{"formula": "Br2ClI", "sg": "C2/m", "case": "(001) in-plane biaxial strain of -1.5%", "xc": "TPSSh", "calculated band gap Eg [eV]": 2.1}
{"formula": "Ag2CuTaTe4", "sg": "P-42m", "xc": "r2SCAN meta-GGA", "cell length a [Å]": 6.398, "unit-cell parameter c [Å]": 6.036, "mass density [g/cm^3]": 6.523, "average nearest-neighbor distance ⟨dNN⟩ [Å]": 2.637, "minimum first-shell distance around Te [Å]": 2.575, "longest Te bond length in the first coordination shell [Å]": 2.772}
{"formula": "AlGaIn2S4", "sg": "P1", "xc": "r2SCAN meta-GGA", "harmonic mean of the directional hole effective masses [m_0]": 0.570, "VRH shear modulus G [GPa]": 23.28, "VRH Young's modulus [GPa]": 57.10, "polycrystalline Poisson's ratio ν (Hill average)": 0.226, "aggregate compressional wave velocity VP [km/s]": 4.092}
{"formula": "Na2GeBr2Cl2", "sg": "Cmmm", "xc": "DFT (PBEsol)", "shear sound speed (polycrystalline) [km/s]": 1.742, "Debye temperature from elastic constants [K]": 193.5}
{"formula": "AlCdGaNa2Te8Zn3", "sg": "P1", "xc": "r2SCAN meta-GGA", "min. optical phonon freq. at Γ (imag. as negative) [cm^-1]": 32.06}
{"formula": "AsB4N2P", "sg": "Pmm2", "xc": "r2SCAN meta-GGA", "remark": "doubtful: the gap is so narrow that the bands may be inverted", "harmonic mean of the directional hole effective masses [m_0]": 0.267}
{"formula": "Li7Ni", "sg": "Fm-3m", "xc": "PET-OMat-S (machine-learned potential)", "E_form [eV atom⁻¹]": 0.1}
{"formula": "AlGa2N4Sc", "sg": "Pmm2", "case": "under uniaxial strain of +2% in the [100] direction", "xc": "N12", "elastic strain energy [meV atom⁻¹]": 3.466, "tension-positive uniaxial stress [GPa]": 4.846}